{"formula": "VIr₂N(0001) surface", "sg": "R3m", "xc": "r²SCAN", "surface energy γ [J/m^2]": 1.90}
{"formula": "YIr(CN)₄", "sg": "I4/m", "xc": "r²SCAN+rVV10", "calculated direct band gap [eV]": 2.36}
{"formula": "BaCa(O2)2", "sg": "P-1", "xc": "PBE0", "cell volume per atom [Å^3/atom]": 15.1}
{"formula": "LiCa2YMg2S6", "sg": "C2/m", "xc": "r²SCAN+rVV10", "net spin moment [μB per atom]": 0.00}
{"formula": "ordered In₀.₅Al₀.₅Te", "sg": "I4/mcm", "xc": "HSE", "calculated energy gap [eV]": 0.30}
{"formula": "Nb3TeS3", "sg": "P63/m", "case": "interstitial He", "xc": "r²SCAN+rVV10", "interstitial helium binding energy [eV]": 0.04, "volume change on inserting one He atom [Å^3]": -0.4, "change in total magnetic moment of the cell on adding one He atom [μ_B]": 0.00}
{"formula": "Ba₂PdO₂N(001) surface", "sg": "Immm", "xc": "r²SCAN", "work function [eV]": 1.89}
{"formula": "Sc₅Ta₃B₄C₆(01-13) surface", "sg": "P3m1", "xc": "r²SCAN", "surface energy γ [J/m^2]": 2.56}
{"formula": "Li₁₆Zn₈Al₁₆Se₃₇S₂", "sg": "P1", "xc": "r²SCAN+rVV10", "net spin moment [μB per atom]": 0.00}
{"formula": "Sc₂Rh₃Ga₉(10-1) surface", "sg": "C2/c", "xc": "r²SCAN", "work function [eV]": 4.05}
{"formula": "Mg13TeS12", "sg": "C2/m", "case": "interstitial H", "xc": "r²SCAN, against HSE06's band edges", "donor ionization energy ΔED from the conduction band edge [eV]": 1.03, "acceptor transition level relative to the valence band maximum [eV]": 0.89, "depth of the deepest CTL from the closest band edge [eV]": 0.89, "formation energy of H_i⁺ at the VBM [eV]": 1.34}
{"formula": "Mn3Bi", "sg": "Cmcm", "case": "(010) surface, slab: large", "xc": "r²SCAN", "r²SCAN ΔE_ads(H) [eV]": 0.23, "r²SCAN ΔE_ads(S) [eV]": -0.11, "E_ads(H) − E_ads(S) (r2SCAN) [eV]": 0.34}
{"formula": "RbAgZrTeSe2", "sg": "Cmcm", "case": "(130) surface", "xc": "r²SCAN+rVV10", "surface energy γ [J/m^2]": 0.40}
{"formula": "SrGeN₂", "sg": "Pbca", "case": "ISPIN = 1", "xc": "r²SCAN", "calculated direct band gap [eV]": 3.08}
{"formula": "Pt4Al", "sg": "P4/m", "xc": "GGA-PBEsol", "E_form [eV per atom]": -0.54}
{"formula": "PdTiCl₆", "sg": "C2", "xc": "r²SCAN", "cell volume per atom [Å^3/atom]": 35.0}
{"formula": "Zr₁₅Ag₂Hg₂Sb(210) surface", "sg": "P4₂/m", "xc": "r²SCAN+rVV10", "surface energy γ [J/m^2]": 2.09}
{"formula": "ZnIn₂SnN₄", "sg": "Pc", "xc": "r²SCAN+rVV10", "cell volume per atom [Å^3/atom]": 14.4}
{"formula": "V13S27", "sg": "P21", "xc": "r²SCAN+rVV10", "remark": "the magnetic order is undecided", "largest atomic magnetic moment [μ_B]": 1.73, "μ_0M_s [T]": 0.30, "unsigned degree of spin polarisation at EF [%]": 100, "lowest energy among non-FM spin configurations, referenced to FM [meV per magnetic atom]": 0.0}
{"formula": "CsGdO₂", "sg": "P6₃/mmc", "xc": "r²SCAN", "calculated energy gap [eV]": 3.23}
{"formula": "Li₂Fe₂Mo₃O₁₂", "sg": "Pbcn", "xc": "r²SCAN+U", "largest atomic magnetic moment [μ_B]": 3.42, "μ_0M_s [T]": 0.00, "lowest energy among non-FM spin configurations, referenced to FM [meV per magnetic atom]": -3}
{"formula": "Fe₅B₂As", "sg": "I4/mcm", "xc": "r²SCAN", "E_form [eV per atom]": -0.16}
{"formula": "Sr3Nb6F20", "sg": "P-3c1", "xc": "DD-r²SCANH with spin-orbit coupling", "calculated energy gap [eV]": 3.53}
{"formula": "MgFeO2", "sg": "P21/c", "xc": "r²SCAN+U", "modulus of elasticity in shear [GPa]": 92, "tensile modulus [GPa]": 233}